Calculated properties

As2 C2 Ca1 in No. 2 | r²SCAN | energy above competing phases: 91 meV/atom | cohesive energy: 5.05 eV/atom | states at Fermi level: 0.09 per eV per atom
MgTiWO6 in P3 | r²SCAN | energy above competing phases: 98 meV/atom
N1 O1 P1 in No. 1 | r²SCAN | energy above competing phases: 242 meV/atom
Fe3 Pt1 in No. 225 | r²SCAN | energy above competing phases: 26 meV/atom | states at Fermi level: 0.58 per eV per atom
Co5 Li1 Mn6 N24 Si12 in No. 1 | r²SCAN | energy above competing phases: 43 meV/atom | states at Fermi level: 0.26 per eV per atom
B28 C3 in No. 1 | r²SCAN | energy above competing phases: 23 meV/atom | cohesive energy: 6.38 eV/atom
Mg1 Sc2 Te6 W1 in No. 1 | r2SCAN+rVV10 | energy above competing phases: 41 meV/atom | cohesive energy: 4.29 eV/atom | states at Fermi level: 0.08 per eV per atom
CuMg3SbF5 in P21 | r2SCAN+rVV10 | energy above competing phases: 59 meV/atom | states at Fermi level: 0.07 per eV per atom
Nb3Ag5 in C2/m | r²SCAN | energy above competing phases: 22 meV/atom | states at Fermi level: 0.68 per eV per atom
Co1 Ga1 Nb1 S4 in No. 6 | r2SCAN+rVV10 | energy above competing phases: 50 meV/atom
Mg2 O4 Ta1 in No. 1 | r²SCAN | energy above competing phases: 85 meV/atom
Ru1 Si1 Ti2 in No. 157 | r²SCAN | energy above competing phases: 38 meV/atom | cohesive energy: 5.90 eV/atom | states at Fermi level: 0.27 per eV per atom